Simulation summary

MoO2Cl2 adsorbed on non-crystalline HfO₂ with an areal fluorine density of 6.7 atoms nm⁻² (supercell area 1.19 nm², p_gas = 10 Pa) was studied in transition-state theory on optB88-vdW//r2SCAN+rVV10 (remark: not checked against measurements; includes a rearrangement of the surface; one patch of a glass that a learned potential made; the slab has a lower form), where its log10 θeq of the intact molecule at 250 °C, neglecting reactions equals -2.3.